Calculated properties

Q: What does r²SCAN give for BaPd₂In₂ [P4/nmm]?
A: The per-atom electron population of the occupied In(5p) states is 2.1 and the normalized first moment of the occupied In 5p projected density of states about EF is -2.35 eV.

Task: estimate the r²SCAN result for La₂AgC [Cmcm].
Answer: color coordinate L* 78, a* (CIELAB colour) -3, b* (CIELAB color) 8 and CIELAB chroma C* 8

Q: What does r²SCAN give for ZnInAlS₄ [I4̄]?
A: The electron effective mass for density of states calculations is 0.27 mₑ, the 300 K effective density of conduction-band states NC is 3.5e+18 cm^-3, the energy separation to the next conduction band is 1.18 eV, the mh is 1.9 mₑ, the valence-band density-of-states effective mass is 8.6 mₑ and the NV (300 K) is 6.4e+20 cm^-3.

Q: What does r2SCAN+rVV10 give for Fr₄AuI₃ [Cmmm]?
A: The mean Bader charge on francium atoms is 0.81 e, the mean Bader charge on gold atoms is -0.80 e and the mean Bader charge on iodine atoms is -0.81 e.

Task: estimate the r2SCAN+rVV10 result for Cr2Ta2O11 [R-3m].
Answer: electron effective mass for density of states calculations 4.3 mₑ, 300 K effective density of conduction-band states NC 2.2e+20 cm^-3, energy separation to the next conduction band 0.00 eV, mh 3.1 mₑ, valence-band density-of-states effective mass 11 mₑ and NV (300 K) 9e+20 cm^-3

Task: estimate the r2SCAN+rVV10 result for Ta2OTe4Br10 [P-1].
Answer: single-crystal elastic constant C45 0.1 GPa, single-crystal elastic constant C46 1.1 GPa and single-crystal elastic constant C56 -2.0 GPa

Task: estimate the r²SCAN result for Ti₃Se₄ [C2/m].
Answer: per-atom electron population of the occupied Ti(3d) states 2.8, normalized first moment of the occupied Ti 3d projected density of states about EF -2.49 eV, per-atom electron population of the occupied Se(4p) states 4.6 and normalized first moment of the occupied Se 4p projected density of states about EF -4.04 eV

Task: estimate the r²SCAN result for LaNiNb2N4 [Cmcm].
Answer: formation energy per atom -1.1 eV per atom

Q: What does r²SCAN give for KAgCO3 [Ibca]?
A: The formation energy per atom is -1.4 eV per atom.

Q: What does r2SCAN+rVV10 give for Ba₂NpS₆ [P4₂/nmc]?
A: The average atomic basin volume of barium from Bader analysis is 26.0 Å3, the average atomic basin volume of neptunium from Bader analysis is 18.1 Å3 and the average atomic basin volume of sulfur from Bader analysis is 26.9 Å3.

Task: estimate the r²SCAN result for CrMn₂Rh [P4/mmm].
Answer: average atomic basin volume of chromium from Bader analysis 12.9 Å3, average atomic basin volume of manganese from Bader analysis 12.2 Å3 and average atomic basin volume of rhodium from Bader analysis 19.1 Å3

Q: What does r²SCAN give for AgSiTeO6 [C2/c]?
A: The per-atom electron population of the occupied Te(5p) states is 1.3, the occupied Te 5p band center relative to the valence band maximum is -6.06 eV, the per-atom electron population of the occupied O(2p) states is 5.0 and the occupied O 2p band center relative to the valence band maximum is -3.37 eV.